First-principles data

Task: estimate the r²SCAN result for an O atom (bonded to 1 In and 2 Ga; 2.99 Å from the defect) at an O vacancy (charge 0; the missing O was bonded to 1 In and 2 Ga; nearest metals Ga at 1.3 Å, Ga at 1.8 Å, In at 2.4 Å, Ga at 3.3 Å and Ga at 3.6 Å) in amorphous In-Ga oxide (In:Ga = 1:5) (remark: such values missed their lab check; a learned potential made the glass).
Answer: ¹⁷O NMR quadrupolar coupling parameter C_Q 3.54 MHz and quadrupolar asymmetry parameter η_Q 0.71

Q: What does HSE06 on r²SCAN geometries give for an O atom (bonded to 1 In and 3 Zn; 3.05 Å from the defect) at an O vacancy (charge 0; the missing O was bonded to 2 In and 1 Zn; nearest metals In at 1.6 Å, Zn at 1.6 Å, In at 2.1 Å, Zn at 2.9 Å and Zn at 3.2 Å) in amorphous ternary oxide containing indium and zinc in a mole ratio of 1 to 2 (remark: such values missed their lab check; a learned potential made the glass)?
A: The ¹⁷O NMR quadrupolar coupling parameter C_Q is -2.05 MHz.

Q: What does HSE06 on r²SCAN geometries give for an O atom (bonded to 1 In, 1 Ga and 1 Zn; to 3 In and 1 Ga without the defect; 2.33 Å from the defect) at an O vacancy with one H 4.1 Å away (charge -1; as H on metal; the missing O was bonded to 3 In and 1 Ga; the metals nearest to the vacant site are In at 1.6 Å, In at 1.7 Å, In at 2.5 Å, In at 3.3 Å and In at 3.4 Å) in amorphous In-Ga-Zn oxide (In:Ga:Zn = 4:1:1) (remark: such values missed their lab check; a learned potential made the glass; it may ionize in a larger cell; metals trap two of the electrons, and in HSE06 such forms are almost never as stable as charge +1)?
A: The ¹⁷O NMR quadrupolar coupling parameter C_Q is 2.94 MHz.

Q: What does HSE06 on r²SCAN geometries give for an O atom (bonded to 3 Ga; 3.33 Å from the defect) at an O vacancy (charge +2; the missing O was bonded to 1 In and 2 Ga; nearest metals Ga at 2.6 Å, In at 2.6 Å, Ga at 2.8 Å, Ga at 3.0 Å and Ga at 3.2 Å) in amorphous In-Ga-Zn oxide (In:Ga:Zn = 1:4:1) (remark: such values missed their lab check; a learned potential made the glass)?
A: The ¹⁷O NMR quadrupolar coupling parameter C_Q is 4.40 MHz.

Q: What does LAK on r²SCAN geometries give for an O atom (bonded to 3 In and 1 Zn at 1.89 to 2.27 Å) in amorphous In-Zn oxide (In:Zn = 2:1) (defect-free, quenched sample 7) (remark: such values missed their lab check; a learned potential made the glass)?
A: The ¹⁷O NMR quadrupolar coupling parameter C_Q is -2.00 MHz.

Q: What does r²SCAN give for an O atom (bonded to 1 In and 2 Ga; 2.75 Å from the defect) at an O vacancy with one H 2.6 Å away (charge -1; as H on metal; the missing O was bonded to 2 In and 1 Ga; the metals nearest to the vacant site are Ga at 1.6 Å, In at 1.9 Å, In at 2.0 Å, Ga at 3.6 Å and In at 3.7 Å) in amorphous ternary oxide containing indium and gallium in a mole ratio of 1 to 1 (remark: such values missed their lab check; a learned potential made the glass; metals trap two of the electrons, and in HSE06 such forms are almost never as stable as charge +1)?
A: The ¹⁷O NMR quadrupolar coupling parameter C_Q is 5.27 MHz and the quadrupolar asymmetry parameter η_Q is 0.22.

Q: What does LAK on r²SCAN geometries give for an O atom (bonded to 2 In, 1 Ga and 1 Zn at 1.86 to 2.44 Å) in amorphous multicomponent oxide with In, Ga and Zn cations in a mole ratio of 1:1:2 (sample 7, generated by quenching, no defect introduced) (remark: such values missed their lab check; a learned potential made the glass; the sign means little, as η is near 1)?
A: The ¹⁷O NMR quadrupolar coupling parameter C_Q is 2.48 MHz.

Task: estimate the r²SCAN with semicore states result for an O atom (bonded to 2 Ga and 1 Zn at 1.81 to 1.95 Å) in amorphous ternary oxide containing gallium and zinc in a mole ratio of 5 to 1 (sample 7, generated by quenching, no defect introduced) (remark: such values missed their lab check; a learned potential made the glass).
Answer: ¹⁷O NMR quadrupolar coupling parameter C_Q 6.34 MHz